With HSE06-D3(BJ)//r2SCAN+rVV10, we obtain for the etch step (*N)SiF3 + HF(g) + HF(g) → *NH + HF(g) + SiF4(g) (HF breaking the last Si-N back bond, with a second HF as the proton's relay; once the site has reacted with 2 HF) on (0001) surface of β-Si$_3$N$_4$ terminated by OH (6.0 nm⁻²) and NH (6.0 nm⁻²) (simulation box with 1.50 nm² in-plane area) (remark: r2SCAN+rVV10 missed its lab check on barriers; the surface is metastable, as it has a lower form) a barrier height relative to the separated reactants of 0.60 eV.
Calculations on Be substituting for Ga at the 180° domain wall on (21$\bar{3}$0) in wurtzite GaN (IDB* with kinks 2.5 u.c. apart, migration step = shift of the existing kinks, q = -1, A$_{wall}$ = 87 Å² per defect) with HSE06 on r2SCAN+rVV10 geometries (remark: not checked against measurements; uncorrected for its images' field, which can attract the wall) yield an easier-direction activation barrier for a domain-wall step across the defect of 1.083 eV, an activation energy of the single wall step that crosses the defect, taken in the harder direction of 1.084 eV, an overall barrier to wall passage through the defect, lower-barrier direction of 1.285 eV and an overall activation energy for the domain wall to cross the defect, harder direction of 1.285 eV.
Calculations on vacancy-mediated magnesium diffusion in rhenium (Re) (space group P6$_3$/mmc) (replacing rhenium, with a rhenium-site vacancy as its partner) with PBEsol on r2SCAN geometries (remark: the same calculation in r2SCAN missed its lab check on differences between solutes) yield a Q with thermal equilibrium vacancies of 5.00 eV and an E$_a$ for diffusion at constant c$_v$ of 1.50 eV.
Calculations on the reaction Ru(C6H6)(tmm)* → Ru(CH2C(CH)CH2)(C6H6)* + H* on Ru(0001) precovered with 7.5 NH per nm² (1.59 nm² cell, tmm: trimethylenemethane) with optB88-vdW//rev-vdW-DF2 (remark: the same calculation in rev-vdW-DF2 missed its lab check on clean surfaces' barriers; the layer has a lower arrangement that the search missed; any barrier to entering the layer is left out) yield an E$_{TS}$ − E(gas-phase reactant) of -0.05 eV.
Calculations on an O atom (bonded to 3 In and 1 Zn; 3.46 Å from the defect) at an O vacancy (charge 0; the missing O was bonded to 4 In; nearest metals In at 1.8 Å, In at 2.0 Å, In at 2.4 Å, In at 2.7 Å and In at 3.9 Å) in non-crystalline In–Ga–Zn oxide with [In]:[Ga]:[Zn] = 10:1:1 with HSE06 on r2SCAN geometries (remark: such values missed their lab check; a learned potential made the glass) yield a ¹⁷O quadrupolar coupling constant C_Q of 4.99 MHz.
With a collision-limit estimate on r2SCAN-D4//PBE0-D3(BJ), we obtain for the gas-phase reaction [LiMe]2 → 2 LiMe (remark: not checked against measurements) a common logarithm of an upper bound on the high-pressure-limit rate constant in s⁻¹ at 200 °C of -4.6, a common logarithm of an upper bound on the high-pressure-limit rate constant in s⁻¹ at 300 °C of -1.1 and a common logarithm of an upper bound on the high-pressure-limit rate constant in s⁻¹ at 400 °C of 1.4.
Calculations on the bond scission of adsorbed Mo(C$_6$H$_6$)$_2$ that gives Mo(C$_6$H$_6$)* and C$_6$H$_6$* on the Si-terminated (110) surface of Mo$_5$Si$_3$ with harmonic transition-state theory on optB88-vdW//rev-vdW-DF2 (remark: the same calculation in rev-vdW-DF2 missed its lab check on barriers; the path may rise further; only an estimate, as no saddle converged) yield a log₁₀ of the forward rate constant k$_f$ (s⁻¹) at 200 °C of -9.7, a log₁₀ of the forward rate constant k$_f$ (s⁻¹) at 300 °C of -5.6, a log₁₀ of the forward rate constant k$_f$ (s⁻¹) at 400 °C of -2.8, a log10 k$_b$ (s⁻¹ per site, unit coverages) at 300 °C of -22.4 and a log10 of the fraction of gas-phase collisions with the surface that lead to reaction at 300 °C of -12.0.
With PBEsol on HSE06 geometries, we obtain for Ga on Al's site next to a vacancy of O in α-Al2O3 (space group R-3c) (charge -1, spin 1/2, about C1 symmetry, nucleus: O with 4 Al at 1.83 to 2.00 Å, 2.9 Å from the atom with the most spin) an isotropic hyperfine interaction with the oxygen-17 nucleus of -37.3 MHz, an A$_{dip}$(¹⁷O) (A∥ = A$_{iso}$ + 2A_dip) of -3.77 MHz, a C$_Q$(¹⁷O) of 2.08 MHz and a net spin within the atom's Voronoi cell of 0.031 electrons.
Calculations on the reaction O-H* + ZrCp(NMe2)3 → O-Zr(C5H5)(NMe2)2* + HNMe2 (first ligand exchange) on Si(100)-(2×1), with one OH and one H on each dimer, and every OH on the same side of the row (1.18 nm² cell) with r2SCAN+rVV10 yield a post-reaction bond distance R(Zr-O) of the newly formed bond of 1.98 Å.
Calculations on the gas-phase fragmentation of MgCl(NiPr$_2$)⁺ to neutral MgCl and a rearranged NiPr$_2$⁺ ion with ωB97M-V//ωB97X-D3(BJ) (remark: not checked against measurements) yield an energy of dissociation at 0 K of 0.42 eV.
With r2SCAN+rVV10//rev-vdW-DF2, we obtain for the reaction CO* → C* + O* on Al-terminated Ni2Al3(10-11) (remark: the same calculation in rev-vdW-DF2 missed its lab check) a barrier height from the adsorbed reactant to the transition state of 0.62 eV and an E$_{TS}$ − E(gas-phase reactant) of -1.01 eV.
Calculations on a cerium atom occupying a dysprosium lattice site in cubic dysprosium sesquioxide (Wyckoff 8a site with 6 O neighbours, mean distance 2.28 Å, chemical potentials set to the elemental phases) with rev-vdW-DF2 with HSE06 band edges (remark: the guest's 4f shell is frozen; not checked against measurements) yield a formation energy with the Fermi level at midgap of -0.21 eV and a defect charge state q (E$_F$ at midgap) of 1 e.
With ωB97M-V//ωB97X-D3(BJ), we obtain for gaseous LaH(tBu)2 (name: bis(tert-butyl)hydridolanthanum) a proportion of La 6s character in the extra electron's orbital at the rearranged anion geometry of 37 %, a proportion of La 5d character in the extra electron's orbital at the rearranged anion geometry of 30 %, a share of the molecular orbital holding the rearranged anion's excess electron that falls outside the free atoms' occupied shells of 26 % and an rms radius of the added electron's orbital after rearrangement of the anion of 3.0 Å.
With HSE06-D3(BJ) on r2SCAN+rVV10 geometries, we obtain for a bilayer of HfSSe (Se-Hf-S from the bottom) on ZrS2 in AbC BcA stacking (sites lettered from the bottom, anions in capitals, strained to a common lattice) (remark: not checked against measurements) a potential step ΔV (upper minus lower vacuum) of 67.2 mV.
Calculations on a surface O atom (bonded to H and Hf, and to Hf of the adsorbate; 0.1 Å above the adsorbate-free surface's top heavy atom) beside reacted Hf(NEtMe)4 (turned into C12H33HfN4 (with H from the slab, on O)) on amorphous HfO$_2$ surface at a coverage of 6.7 OH per nm² (at a coverage of 0.42/nm²) with HSE06 ΔSCF on r2SCAN+rVV10 geometries (remark: its lab check passed, but had no case like this; one small patch, and a learned potential made the glass; other products may be lower) yield an O 1s BE (vs. E$_{vac}$ of the adsorbate-free surface, one-point calibration to experiment) of 536.07 eV and an O 1s binding energy shift relative to the substrate peak of 1.72 eV.
With r2SCAN ΔSCF, we obtain for a Zn atom (neighbours O at 1.89, 1.91 and 1.92 Å; nearest metal Zn at 3.05 Å; 2.2 Å from the defect) at an O vacancy (charge +2; the missing O was bonded to 2 Ga and 1 Zn; nearest metals Zn at 2.2 Å, Ga at 2.7 Å, Ga at 3.3 Å, Ga at 3.5 Å and Zn at 3.5 Å) in amorphous Ga-Zn mixed oxide with a molar Ga-to-Zn ratio of 2:1 (remark: not checked against measurements; a learned potential made the glass; without the cell's charged background, about 0.2 eV higher per unit of positive charge) a ΔBE(Zn 2p) relative to the Zn mean in the defect-free film of 0.25 eV.